optB88-vdW predicts that a two-dimensional (2D) nanosheet of W4S3O5 [Cm, monoclinic] (1 layer) (remark: doubtful) has an electron affinity of 3.99 eV.

PBEsol gives a (110) film of LaCd (about 11 Å thick) a work function of 2.97 eV.

PW91 gives HfZrBr8 [P2, monoclinic] a theoretical band gap of 2.76 eV.

LDA predicts that a (10-10)-oriented K2ClBr surface [R-3m, rhombohedral] (5.1 Å film) has an ionization energy of 5.66 eV.

PBEsol predicts that a (010)-oriented Ag2O3 surface [Fdd2, orthorhombic] (6.4 Å film) has a mean distance to the nearest neighbour of 1.958 Å, a distance between the film's outermost nuclei of 5.144 Å and a shortest distance between two atoms of 1.944 Å.

PBEsol gives Ni4CuAgTe8 [F-43m] (remark: doubtful) a formation energy of -0.12 eV/atom.

PBE gives the (110) surface of InGaSe2 [P4/mmm] (11.5 Å film) a mean distance to the nearest neighbour of 2.805 Å, a distance between the film's outermost nuclei of 9.102 Å and a shortest distance between two atoms of 2.678 Å.

PBE predicts that PdPtCu6 [Fm-3m, cubic] has a volume of 12.9 Å³/atom.